Simulation summary

Compound & Space group & Functional & Result \\
\hline
C$_{30}$H$_{24}$Cl$_{6}$N$_{4}$O$_{8}$Zn$_{2}$ & P$\bar{1}$, no. 2 & r²SCAN+rVV10 & field gradient Vzz (Zn) 7.49 ×10²¹ V/m²; field gradient's asymmetry (Zn) 0.35; quadrupole coupling size (Zn) 22.1 MHz; highest NQR line (Zn) 6.47 MHz \\
C$_{16}$H$_{12}$F$_{5}$NO$_{2}$ & P2$_{1}$, no. 4 & r²SCAN+rVV10 & field gradient Vzz (N) -6.89 ×10²¹ V/m²; field gradient's asymmetry (N) 0.41; quadrupole coupling size (N) 3.40 MHz; highest NQR line (N) 2.90 MHz \\
Cs2 F6 Ti1 & Fm$\bar{3}$m, no. 225 & DFT-r2SCAN & field gradient Vzz (Cs) 0.00 ×10²¹ V/m²; field gradient Vzz (Ti) 0.00 ×10²¹ V/m²; field gradient Vzz (F) 3.65 ×10²¹ V/m²; field gradient's asymmetry (F) 0.00 \\
CaIrZn & Imma & DFT-r2SCAN & field gradient Vzz (Ca) -1.15 ×10²¹ V/m²; field gradient's asymmetry (Ca) 0.72; quadrupole coupling size (Ca) 1.14 MHz; highest NQR line (Ca) 0.230 MHz; field gradient Vzz (Zn) 9.18 ×10²¹ V/m²; field gradient's asymmetry (Zn) 0.99 \\